First-principles data

When the fluorine–nitrogen complex (F_O–N_O) in m-hafnium(IV) oxide (charge -1, spin 1/2, on the O site with 4 Hf at a mean 2.20 Å and the O site with 3 Hf at a mean 2.08 Å, about C1 symmetry, nucleus: Hf with 7 O at 2.05 to 2.23 Å, 3.38 Å from the atom with the most spin) is calculated with hybrid DFT (HSE06) (remark: hardly checked against measurements for such a metal; the orbital term is left out, and may be large; the isotropic part lacks core polarization), the ¹⁷⁷Hf Fermi contact hyperfine interaction is 17.7 MHz and the ¹⁷⁷Hf dipolar HFC A_dip (A∥ = A_iso + 2A_dip) is -0.97 MHz.

When a Si dangling bond (backed by three C) near the interface of SiO2 on the polar faces of 4H-SiC (model 2) (0.8 Å into the 4H-SiC from interface 1, the Si face, (0001), of 4H-SiC against SiO2) is calculated with hybrid DFT (HSE06) (remark: one site in one model; this method failed its lab check), the vertical +1 → 0 trap level referenced to the VBM of 4H-SiC is 2.80 eV, the reorganisation energy released in charge state 0 after vertical charge transition from +1 is 1.03 eV, the vertical 0 → +1 trap level referenced to the VBM of 4H-SiC is 0.72 eV, the reorganisation energy released in charge state +1 after vertical charge transition from 0 is 1.05 eV and the ΔQ (+1/0) is 2.3 amu^½ Å.

We ran PBE0-D3(BJ)//ωB97X-D3(BJ) on ion-pair production in the gas phase (e + SiCl(OH) → SiCl⁺ + OH⁻ + e) (remark: not checked against measurements) and found that its thermodynamic energy threshold E_thr at 0 K is 10.99 eV.

When an O atom (bonded to 1 In and 2 Zn; 3.96 Å from the defect) at an O vacancy (charge +2; the missing O was bonded to 2 In, 1 Ga and 1 Zn; nearest metals Zn at 2.2 Å, Ga at 2.4 Å, In at 2.4 Å, In at 2.6 Å and Zn at 3.5 Å) in In-Ga-Zn oxide (amorphous, 2:1:1 metal atomic ratio) is calculated with HSE06 on r²SCAN geometries (remark: such values missed their lab check; a learned potential made the glass; the sign means little, as η is near 1), the ¹⁷O QCC (C_Q) is 4.86 MHz.

When an O atom (bonded to 2 Hf at 2.14 to 2.29 Å and 3 Ti at 2.17 to 2.47 Å; 1.5 Å outside the electrode's outer plane that the polarization points towards) in a stack of orthorhombic Hf0.5Zr0.5O2 between TiN(111) electrodes with 5.6 more O per nm² is calculated with LAK ΔSCF on r²SCAN geometries (remark: atoms' shifts narrowly missed their lab check; one small model of the interface; the oxide has a head-to-head domain wall; the shift's zero is unsure by a few tenths of an eV), the O 1s core-electron binding-energy shift ΔEb against the average of the orthorhombic Hf0.5Zr0.5O2 region 3–5.5 Å from the metal is 0.06 eV.

When oxygen vacancy (V_O) close to the interface between amorphous HfO2 and amorphous InGaZnO4 (2.8 Å into the amorphous InGaZnO4 from interface 2, at a site bonded to 1 Ga + 2 In + 1 Zn) is calculated with hybrid DFT (HSE06) (remark: one site in one model; one charge is only metastable; the glass itself may hold the carrier; the defect moves or rebonds away from this site; not converged with the cell's size; a lower structure may be missing; this method missed its lab check; includes rebonding), the ΔQ (+2/0) is 15.3 amu^½ Å.

We ran RPBE//rev-vdW-DF2 on the reaction CH3C(N)NC(CH2)O* + O* → CH3C(N)NC(CH)O* + OH* on the Cu(111) surface (remark: not checked against measurements) and found that its reaction energy at infinite separation of the adsorbed species is 0.25 eV.

We ran PBE0-D3(BJ)//ωB97X-D3(BJ) on dissociative electron attachment to gas-phase SnF(OH)3 producing SnF(OH)2⁻ and OH (remark: not checked against measurements) and found that its thermodynamic energy threshold E_thr at 0 K is 0.34 eV.

When gaseous GaMeI (name: iodo(methyl)gallium) is calculated with CCSD(T)//ωB97X-D3(BJ) (remark: not checked against measurements), the first vertical ionization energy is 7.63 eV, the ionization energy (adiabatic) is 6.69 eV and the adiabatic electron affinity is 2.14 eV.

When the Σ13 (111) twist grain boundary in fcc Rh is calculated with DFT (PBEsol) (remark: the same calculation in r2SCAN missed its lab check), the specific grain boundary energy is 0.728 J m⁻².

When ruthenium interstitial in amorphous Ta39Al14N47 (relaxed from the largest voids, mean over sites) is calculated with RPBE on r²SCAN geometries (remark: not checked against measurements; a learned potential made the glass), the solution energy with bulk ruthenium as the reference state is 1.60 eV.

We ran BEEF-vdW on rev-vdW-DF2 geometries on an ordered monolayer of the phosphonic acid C12H27O3P (R-PO(OH)2 → RPO3H* + H*, R = dodecyl, H* on a surface anion) on bare (101) surface of anatase TiO2 (remark: not checked against measurements; a small difference, which magnifies errors) and found that its ΔE_rxn per additional molecule for a coverage change from 2.58 to 3.45 nm⁻² (exothermic if negative) is -2.3 eV.

When the surface reaction SiIN(C(CH3)(NCH3))(CH3)(ads) → Me-amd(ads) + SiI(ads) on δ-Ni2Si(100) (Ni termination, b < a < c) (Me-amd: N,N'-dimethylacetamidinate) is calculated with harmonic transition-state theory on rev-vdW-DF2 (remark: this method missed its lab check on barriers; a bond is so stretched that an adsorbate may be little more than its pieces), the log10(k_rev/s⁻¹) at 300 °C, per site at unit coverages is 7.1.

When the electron-attachment-induced cleavage of vapor-phase PtCl3 into neutral PtCl2 and the atomic chlorine anion is calculated with B2GP-PLYP-D3(BJ)//ωB97X-D3(BJ) (remark: not checked against measurements), the thermodynamic energy threshold E_thr at 0 K is -1.60 eV.

We ran r²SCAN+rVV10 on the reaction Si-CH3 + H2O → Si-OH + CH4 of one molecule with one Si-CH3 bond in organosilicate glass (SiCOH) with two methyl groups to three Si (modelled as Si27C18O45H54) (at one 1.84 Å bond picked for a low product, with the attacked Si bonded to 3 O and 1 C, and the leaving C to 3 H and 1 Si at angles of 107°, 112° and 113° to the bond) (remark: the glass is a bond-switching model) and found that its zero-point correction ΔE_ZPE for the intact molecule adjacent to the bond before reaction (vs. isolated molecule and pristine glass) is 0.08 eV, its ZPE correction to the TS energy (relative to the gas-phase molecule and the empty glass) is -0.03 eV and its zero-point contribution to the reaction energy (referenced to the isolated molecule and the empty glass, by-product in the gas phase) is 0.02 eV.

We ran transition-state theory on optB88-vdW//r²SCAN+rVV10 on Mo(C6H6)2 adsorbed on bare Co(0001) (0.84 nm² cell, gas at 10 Pa) (remark: not checked against measurements; a structure isn't fully relaxed; crowded by its periodic images; the adsorbed molecule has a nearly broken bond) and found that its base-10 logarithm of the equilibrium fractional coverage of the intact adsorbate at 250 °C, without reactions is 0.0.

We ran DFT (PBEsol) on vacant O site in a stack of non-crystalline HfO2 between Pt(111) contacts (3.5 Å from the electrode's outer plane at interface 1, in the amorphous HfO2, at a site bonded to 3 Hf, 9.9×10¹³ per cm²) (remark: one site in one model; includes another atom's leaving its site) and found that its number of electrons transferred from the defect to the electrode (Bader) is 0.75.

We ran hybrid DFT (HSE06) on a silicon monovacancy (V_Si) in zincblende Si0.5Ge0.5 (an ordered alloy, net spin 1 μB at charge +1 and 0 μB at charge 0) (remark: the spin is unsure; a lower electronic state was found; such values missed their lab check) and found that its effective phonon frequency ħΩ for charge state +1 in the +1/0 configuration coordinate diagram is 7 meV, its structural relaxation energy of the q = 0 state from the atomic positions of the q = +1 state is 0.23 eV, its Huang–Rhys S of the final charge state 0 after a vertical transition at the geometry of charge state +1 is 24, its effective phonon frequency ħΩ for charge state 0 in the +1/0 configuration coordinate diagram is 10 meV and its FWHM at 0 K of the luminescence from electron capture by a centre of charge +1 is 0.10 eV.

We ran HSE06 ΔSCF on r²SCAN+rVV10 geometries on a C atom (bonded to 3 H and C; one of 4 alike) of intact adsorbed Hf(OEt)4 on hydroxylated α-Al2O3(0001) slab carrying 15.3 bridging OH groups per square nanometer of surface (coverage 0.73 per nm²) (remark: its lab check passed, but had no case like this) and found that its C 1s core ionization energy (relative to the vacuum level of the surface with no adsorbate, calibrated using one experimental peak) is 289.54 eV.

When an interstitial O2 molecule in amorphous In-Zn oxide (In:Zn = 1:3) (at a site beside a void where it rests at charge 0 as a triplet O2 molecule, with O bonded to Zn at 2.36 Å, and O bonded to Zn at 2.31 Å) is calculated with DD-PBE0 (remark: a learned potential made the glass; not checked against measurements, and a related check on crystals missed; one site in one model; includes a lasting rearrangement of the glass), the charge-state transition level (0/2−) under the CBM is 1.09 eV and the charge-state transition level (0/−) under the CBM is 1.32 eV.

When an intermediate of the gas-phase oxidative addition RhCl(PF3) + SiH4 → RhH(SiH3)Cl(PF3) (triplet, with both the old and the new bonds) is calculated with ωB97X-D3(BJ), the Si-H bond length (bond that breaks during the reaction) is 1.56 Å, the Mayer bond order of the reaction's scissile Si–H bond is 0.72, the d(Rh–Si) for the bond formed by the reaction is 2.38 Å, the Mayer bond order of the new Rh–Si bond made by the reaction is 0.58, the d(Rh–H) for the bond formed by the reaction is 1.90 Å and the Mayer bond order of the new Rh–H bond made by the reaction is 0.27.

We ran LAK on one Al atom replacing W in the W(110)/a-Al2O3/W(110) structure with 6.2 added O per nm² (in the electrode's outer plane at interface 1, at a site bonded to 2 O + 6 W, 8.8×10¹³ per cm²) (remark: one site in one model; includes a wider rearrangement of the stack; not checked against measurements) and found that its formation energy at the electrode's Fermi level (against fcc Al and bcc W) is -0.82 eV.

When an In atom (neighbours O at 2.06, 2.12, 2.15, 2.19 and 2.38 Å; nearest metal Ga at 3.06 Å; 5.17 Å from the defect) at an O vacancy (charge +1; the missing O was bonded to 2 In, 1 Ga and 1 Zn; nearest metals In at 2.1 Å, In at 2.2 Å, Ga at 2.4 Å, Zn at 2.5 Å and In at 3.2 Å) in amorphous InGaZnO4 is calculated with HSE06 on r²SCAN geometries (remark: not checked against measurements; a learned potential made the glass; this method's Ga and In couplings were 30 to 70% too small in two measured radicals; the isotropic part lacks core polarization; this form is never the stable one in HSE06), the ¹¹⁵In Fermi contact hyperfine coupling is 53.0 MHz, the smallest-magnitude principal value of the ¹¹⁵In hyperfine tensor is 51.4 MHz, the second-strongest principal hyperfine coupling to the indium-115 nucleus is 51.4 MHz and the ¹¹⁵In hyperfine coupling tensor principal component (largest in magnitude) is 56.1 MHz.

We ran r²SCAN+rVV10 on HfCp(NMe2)3 adsorbed on Ir(111), with a quarter layer of O in fcc hollows (2×2) (coverage 0.98 per nm², intact) (remark: not checked against measurements) and found that its E_ads (negative for stable adsorption) is -2.41 eV.